Computed values

1. Cu2ZnSnSe4 (I-42m), +3% biaxial strain in the (001) plane: GGA-PBE (remark: doubtful) ⟨σ∥⟩ (tension positive) 1.655 GPa